MoVLa2O6 (space group P21/c) by r2SCAN+U → theoretical band-gap energy 1.46 eV
Be2MnP2 (space group Ibam) by r2SCAN+rVV10 → net spin moment 0.00 μB/atom
KTaO2 (space group R-3m) by r2SCAN+rVV10 → cell volume per atom 12.5 Å3/atom
LaHBr2 (space group P63/mmc) by HSE06 → theoretical Eg (direct) 4.86 eV